Formula  Case  Functional  Remark  Result
two-step (AB) thermal ALD of Ru on single-crystal Ru(0001), A = Ru3(CO)12, B = O2  doses: 10 Pa for 2 s then 100 Pa for 10 s, with 5 s purges  a mean-field microkinetic model on optB88-vdW//rev-vdW-DF2 (worse than guessing on published processes)  this model missed its lab check; the model has no sink for the precursor's carbon, so any that stays limits growth  low-temperature edge of the ALD window for temperatures scanned from 50 to 400 °C 75 °C
thermal ALD of RhAl on Al/Rh-terminated RhAl(110) from RhCp(CO)2, then Al(CH3)2Cl, then H2  doses: 10 Pa for 2 s then 100 Pa for 10 s then 100 Pa for 10 s, with 5 s purges  a mean-field microkinetic model on rev-vdW-DF2 (worse than guessing on published processes)  this model missed its lab check; the model has no sink for the precursor's carbon, so any that stays limits growth; the precursor may go on decomposing, so the real window may end far lower; the film may be impure; by-products leave only because the model's crowding weakens their binding  low-temperature edge of the ALD window for temperatures scanned from 50 to 400 °C 200 °C
ABC-type thermal ALD of Ir on Ir(111) (A = IrCp(CO)2, B = O2, C = NH3)  doses: 10 Pa for 2 s then 100 Pa for 10 s then 100 Pa for 10 s, with 5 s purges  a mean-field microkinetic model on rev-vdW-DF2 (worse than guessing on published processes)  this model missed its lab check; the precursor already loosens a ligand as it lands; the model has no sink for the precursor's carbon, so any that stays limits growth; rests on which adsorbates are assumed to crowd each other; the precursor may go on decomposing, so the real window may end far lower; the film may be impure  low-temperature edge of the ALD window for temperatures scanned from 50 to 400 °C 225 °C
thermal ALD of RhSi on silicon-terminated RhSi(011) (MnP structure type, b < a < c) with dicarbonyl(cyclopentadienyl)rhodium(I) as the precursor followed by SiH3Cl as the co-reactant  doses: 10 Pa for 2 s then 100 Pa for 10 s, with 5 s purges  a mean-field microkinetic model on optB88-vdW//rev-vdW-DF2 (worse than guessing on published processes)  this model missed its lab check; the model has no sink for the precursor's carbon, so any that stays limits growth; some by-products' volatility is assumed  low-temperature edge of the ALD window for temperatures scanned from 50 to 400 °C 350 °C
IrCl3–purge–SiH3Cl–purge sequence for thermal ALD of IrSi on the Si-terminated IrSi(011) substrate (lattice constants b < a < c)  doses: 10 Pa for 2 s then 100 Pa for 10 s, with 5 s purges  a mean-field microkinetic model on rev-vdW-DF2 (worse than guessing on published processes)  this model missed its lab check; growth from the precursor alone may be false; some by-products' volatility is assumed; saturation is unsure, as dense layers rebuild the surface; rests on which adsorbates are assumed to crowd each other; near this end, growth may be false, as a reactant would probably just condense  low-temperature edge of the ALD window for temperatures scanned from 50 to 400 °C 175 °C; maximum ALD window temperature in a 50–400 °C scan 175 °C
two-step thermal ALD of molybdenum on Mo(110) (cyclopentadienylmolybdenum tricarbonyl hydride, then N2O)  doses: 10 Pa for 2 s then 100 Pa for 10 s, with 5 s purges  a mean-field microkinetic model on RPBE//rev-vdW-DF2 (worse than guessing on published processes)  this model missed its lab check; the model has no sink for the precursor's carbon, so any that stays limits growth; saturation is unsure, as dense layers rebuild the surface; near this end, growth that counts as self-limited may still rise with the dose  low-temperature edge of the ALD window for temperatures scanned from 50 to 400 °C 325 °C
CoSi2 ALD (thermal, substrate: Si-terminated CoSi2(111), pulse 1: Co(N,N'-dimethylacetamidinate)2, pulse 2: SiH3CH3)  doses: 10 Pa for 2 s then 100 Pa for 10 s, with 5 s purges, Me-amd: N,N'-dimethylacetamidinate  a mean-field microkinetic model on optB88-vdW//rev-vdW-DF2 (worse than guessing on published processes)  this model missed its lab check; growth from the precursor alone may be false; the precursor already loosens a ligand as it lands; the model has no sink for the precursor's carbon, so any that stays limits growth; a dose's limit may be the assumed depth at some temperatures  low-temperature edge of the ALD window for temperatures scanned from 50 to 400 °C 300 °C
thermal atomic layer deposition of IrAl from Ir(CH2CHCH2)3, followed by AlCl3 and then H2, on the mixed Al/Ir-terminated IrAl(110) surface  doses: 10 Pa for 2 s then 100 Pa for 10 s then 100 Pa for 10 s, with 5 s purges  a mean-field microkinetic model on optB88-vdW//rev-vdW-DF2 (worse than guessing on published processes)  this model missed its lab check; the model has no sink for the precursor's carbon, so any that stays limits growth  low-temperature edge of the ALD window for temperatures scanned from 50 to 400 °C 300 °C
CpRh(C2H4)2/purge/O2/purge sequence for thermal Rh ALD on Rh(211)  doses: 10 Pa for 2 s then 100 Pa for 10 s, with 5 s purges  a mean-field microkinetic model on r2SCAN+rVV10//rev-vdW-DF2 (worse than guessing on published processes)  this model missed its lab check; every site acts as a step edge in the model; the precursor already loosens a ligand as it lands; the model has no sink for the precursor's carbon, so any that stays limits growth; saturation is unsure, as dense layers rebuild the surface; the slab's lower magnetic state isn't used; near this end, the cycles swing, perhaps falsely, and their mean is taken  low-temperature edge of the ALD window for temperatures scanned from 50 to 400 °C 200 °C
thermal ALD of TaSi2 on Si-terminated TaSi2(10-12) from TaF5, then SiH3Cl  doses: 10 Pa for 2 s then 100 Pa for 10 s, with 5 s purges  a mean-field microkinetic model on r2SCAN+rVV10//rev-vdW-DF2 (worse than guessing on published processes)  this model missed its lab check; some by-products' volatility is assumed; saturation is unsure, as dense layers rebuild the surface; a dose's limit may be the assumed depth at some temperatures  low-temperature edge of the ALD window for temperatures scanned from 50 to 400 °C 175 °C; maximum ALD window temperature in a 50–400 °C scan 400 °C
thermal ALD of CoAl on Al/Co-terminated CoAl(110) from Co(iPr-amd)2, then Al(CH3)2Cl, then H2  doses: 10 Pa for 2 s then 100 Pa for 10 s then 100 Pa for 10 s, with 5 s purges, iPr-amd: N,N'-diisopropylacetamidinate  a mean-field microkinetic model on optB88-vdW//rev-vdW-DF2 (worse than guessing on published processes)  this model missed its lab check; the precursor already loosens a ligand as it lands; the model has no sink for the precursor's carbon, so any that stays limits growth  low-temperature edge of the ALD window for temperatures scanned from 50 to 400 °C 375 °C
RuSi thermal ALD (RuF5/purge/SiH3Cl/purge) on RuSi(110) (CsCl-type, Ru/Si-terminated)  doses: 10 Pa for 2 s then 100 Pa for 10 s, with 5 s purges  a mean-field microkinetic model on RPBE//rev-vdW-DF2 (worse than guessing on published processes)  this model missed its lab check; some by-products' volatility is assumed; saturation is unsure, as dense layers rebuild the surface; a dose's limit may be the assumed depth at some temperatures  low-temperature edge of the ALD window for temperatures scanned from 50 to 400 °C 150 °C; maximum ALD window temperature in a 50–400 °C scan 175 °C
thermal ALD of Ni2Si on Ni-terminated δ-Ni2Si(100) (axes b < a < c) from NiCp(NO), then SiHCl3, then H2  doses: 10 Pa for 2 s then 100 Pa for 10 s then 100 Pa for 10 s, with 5 s purges  a mean-field microkinetic model on RPBE//rev-vdW-DF2 (worse than guessing on published processes)  this model missed its lab check; the precursor already loosens a ligand as it lands; the model has no sink for the precursor's carbon, so any that stays limits growth; some by-products' volatility is assumed; a dose's limit may be the assumed depth at some temperatures  low-temperature edge of the ALD window for temperatures scanned from 50 to 400 °C 200 °C
thermal ALD of TaN on N-terminated ε-TaN(10-11) from TaF5, then NH3, then H2  doses: 10 Pa for 2 s then 100 Pa for 10 s then 100 Pa for 10 s, with 5 s purges  a mean-field microkinetic model on optB88-vdW//rev-vdW-DF2 (worse than guessing on published processes)  this model missed its lab check; the model lacks some of a nitride's states, so a lack of growth may be false; a dose's limit may be the assumed depth at some temperatures  low-temperature edge of the ALD window for temperatures scanned from 50 to 400 °C 325 °C; maximum ALD window temperature in a 50–400 °C scan 400 °C
thermal atomic layer deposition of NbSi2 from NbBr5, followed by SiH4 and then H2, on the Si-terminated NbSi2(10-12) surface  doses: 10 Pa for 2 s then 100 Pa for 10 s then 100 Pa for 10 s, with 5 s purges  a mean-field microkinetic model on optB88-vdW//rev-vdW-DF2 (worse than guessing on published processes)  this model missed its lab check; some by-products' volatility is assumed; saturation is unsure, as dense layers rebuild the surface  low-temperature edge of the ALD window for temperatures scanned from 50 to 400 °C 75 °C
thermal ALD of NiSi2 on Si-terminated NiSi2(111) from NiCp2, then SiH4, then H2  doses: 10 Pa for 2 s then 100 Pa for 10 s then 100 Pa for 10 s, with 5 s purges  a mean-field microkinetic model on r2SCAN+rVV10//rev-vdW-DF2 (worse than guessing on published processes)  this model missed its lab check; growth from the precursor alone may be false; the model has no sink for the precursor's carbon, so any that stays limits growth  low-temperature edge of the ALD window for temperatures scanned from 50 to 400 °C 325 °C
thermal ALD of TiSi2 on Si-terminated C49-TiSi2(021) (axes a < c < b) from TiI4, then SiH4  doses: 10 Pa for 2 s then 100 Pa for 10 s, with 5 s purges  a mean-field microkinetic model on r2SCAN+rVV10//rev-vdW-DF2 (worse than guessing on published processes)  this model missed its lab check; some by-products' volatility is assumed  low-temperature edge of the ALD window for temperatures scanned from 50 to 400 °C 300 °C; maximum ALD window temperature in a 50–400 °C scan 400 °C